formula  symmetry  case  theory  remark  result
Na₃LiNb₄O₁₂ (sodium lithium niobium oxide)  C2  +1.5% (001) biaxial strain, out-of-plane dimension fixed  DFT-PBEsol  doubtful  hole effective mass (harmonic mean over directions) 2.569 mₑ
LiCuCl₂ (lithium copper chloride)  R3̄m  at 9 GPa  PW91  -  hole effective mass (harmonic mean over directions) 1.431 mₑ
Li3BiTe3  R3c  -  LAK  -  hole effective mass (harmonic mean over directions) 0.709 mₑ
HfWO₅ (hafnium tungsten oxide)  Pmn2₁  -1% strain applied along the [100] axis  DFT-PBEsol  doubtful  hole effective mass (harmonic mean over directions) 3.072 mₑ
BaSrZr₂O₆ (barium strontium zirconium oxide)  Fm3̄m  -2.4% (001) biaxial strain, out-of-plane dimension fixed  DFT (LDA)  doubtful  hole effective mass (harmonic mean over directions) 1.172 mₑ
Au2 K1 Na1 O2 Rb4  P4/mmm  (001) plane strained biaxially by -1.5%  DFT-PBEsol  doubtful: the gap is so narrow that the bands may be inverted  hole effective mass (harmonic mean over directions) 1.366 mₑ
Cu₂InGaS₄ (copper indium gallium sulfide)  I4̄  (001) plane strained biaxially by -0.5%  DFT-PBE  -  hole effective mass (harmonic mean over directions) 0.215 mₑ; E_strain 0.291 meV per atom; direction-averaged in-plane stress σip (positive for tension) -0.395 GPa
low cristobalite (SiO₂)  -  -  DFT-PBEsol  -  hole effective mass (harmonic mean over directions) 1.893 mₑ
HfSnO₄ (hafnium tin oxide)  P2/c  (010) plane strained biaxially by -3.6%  mBJ  doubtful  hole effective mass (harmonic mean over directions) 3.342 mₑ
Cs₂TiF₆ (cesium titanium fluoride)  P3̄m1  fixed Cs₂ZrF₆ cell  DFT (LDA)  doubtful  hole effective mass (harmonic mean over directions) 4.629 mₑ
Ba₂ZnS₃ (barium zinc sulfide)  P6̄  -  DFT-PBE  doubtful  hole effective mass (harmonic mean over directions) 1.146 mₑ
LuNbO₄ (lutetium niobium oxide)  P4̄m2  -  DFT-PBEsol  doubtful  hole effective mass (harmonic mean over directions) 1.348 mₑ
Al4PAs3  Cm  -2.25% biaxial strain in the (001) plane, other dimensions held  DFT-PBEsol  -  hole effective mass (harmonic mean over directions) 0.358 mₑ; E_strain 13.21 meV per atom; direction-averaged in-plane stress σip (positive for tension) -4.346 GPa
ordered Ga₁.₅In₀.₅O₃  Cm  at 4 GPa  DFT-PBE  doubtful  hole effective mass (harmonic mean over directions) 1.918 mₑ
YGaAlN₃ (yttrium gallium aluminum nitride)  Imm2  -  DFT-PBE  -  hole effective mass (harmonic mean over directions) 0.421 mₑ
B2 Ba1 S4  Cc  +2.4% (100) biaxial strain, out-of-plane dimension fixed  RPBE  -  hole effective mass (harmonic mean over directions) 1.984 mₑ